Computed values

formula; symmetry; case; theory; remark; result
rhombohedral BiAs3; R-3m; (0001) surface plane, 11.0 Å film; r2SCAN; -; theoretical band gap 0.0 eV
B2 AlCo; -; silicon substituting for aluminum (Si_Al), 1 in 16; r2SCAN; -; "unit-cell edge length a 2.817 angstrom; average nearest-neighbor distance at the 8-coordinate dopant site 2.393 angstrom; atomic volume change ΔΩ/Ω_0 -0.658 %"
monoclinic Cd3Mg2Te5; C2; (100) surface plane, 10.2 Å film; PBEsol; -; EA 4.0 eV
trigonal CaMg2PBi; P3m1; (11-20) surface plane, 6.7 Å film; PBEsol; -; valence band maximum below the vacuum level 4.4 eV
Cd4Hg3Se3Te4; Cm; neutral Te vacancy (site 3 of 4), 42-atom cell; sX-LDA; -; "theoretical largest E_g near the Fermi energy 0.471 eV; theoretical ε(lowest unoccupied) − ε(highest occupied) 0.471 eV"
YAgSi; Pnma; (010) surface, 8.3 Å film; PBEsol; -; surface energy γ 1.6 J/m^2
orthorhombic MoTa5; Cmmm; (010) surface plane, 20.8 Å film; HSE06; -; DOS within ~0.2 eV of E_F 0.940 states/eV per atom
tetragonal RuOsTa6; P4/mmm; -; LAK; -; "DOS within ~0.4 eV of E_F 0.458 states/eV per atom; mixing energy relative to Ta3Ru and Ta3Os in the P4/mmm structure -3.464 meV atom⁻¹"
La2Cu3Ga6; P-62m; (10-10) surface, 6.6 Å film; HSE06; doubtful: it includes the strain energy of another functional's geometry; surface energy γ 1.2 J/m^2
tetragonal YBa2O3F; P4/nmm; (100) surface plane, 10.8 Å film; LDA; -; EA 1.4 eV
rhombohedral Al4RhYGe2; R-3m; -; r2SCAN; -; E_f -0.7 eV atom⁻¹
rhombohedral SnCaN2; R-3m; neutral lithium at an interstitial site (Li_i), 28-atom cell, from the pure elements; vdW-DF3-opt2; -; E_f 2.9 eV
trigonal Cu2Ni7; P-31m; (11-20) surface plane, 4.3 Å film; LDA; doubtful: it includes the strain energy of another functional's geometry; surface energy γ 2.7 J/m^2
orthorhombic Ti2CaO4; Cmcm; -; HISS; -; DOS within ~0.4 eV of E_F 0.005 states/eV per atom
tetragonal InIr8; I4/mmm; (100) surface plane, 8.2 Å film; LDA; doubtful: it includes the strain energy of another functional's geometry; surface energy γ 3.6 J/m^2
orthorhombic Al2CoY; Cmcm; (001) surface plane, 7.0 Å film; r2SCAN; -; surface energy γ 1.7 J/m^2
tetragonal Pd7W; I4/mmm; platinum substituting for palladium (Pt_Pd) (next to 8 Pd and 4 W), 1 in 28; HSE06; doubtful: it includes the strain energy of another functional's geometry; ΔE_sub -0.3 eV
BaCaZnP2; Cmc21; -; PBEsol; -; E_f -1.0 eV atom⁻¹
tetragonal HgCuAgSiS4; I-4; (100) surface plane, 5.5 Å film; HSEsol; -; EA 4.5 eV
cubic Ag3PSe4; P-43n; tin substituting for phosphorus (Sn_P), 1 in 4; PBEsol; -; ΔE_sub -0.4 eV
rhombohedral AuCa2O2Cl; R-3m; -; PBEsol; -; "stiffness matrix element C44 17.10 GPa; Poisson's ratio (Voigt–Reuss–Hill average) 0.344; polycrystalline longitudinal elastic wave velocity v_l 4.301 km/s; v_t (polycrystal) 2.098 km/s; θ_D from the mean sound velocity 265.4 K"
rhombohedral Si6C; R3m; neutral carbon on the silicon site (C_Si) (site 5 of 12), 42-atom cell, Si-rich; HSE06; doubtful: it includes the strain energy of another functional's geometry; E_f -1.6 eV
tetragonal NiHf2Si2; P4/mbm; (100) surface plane, 6.1 Å film; PET-OMat-S (machine-learned potential); -; surface energy γ 2.0 J/m^2
orthorhombic Mo2TiWSe8; Pmm2; neutral native molybdenum interstitial (Mo_i), 24-atom cell; optB86b-vdW; doubtful: the average over energy may be far from the value at the Fermi level itself, and can even change the other way; DOS within ~0.4 eV of E_F 0.125 states/eV per atom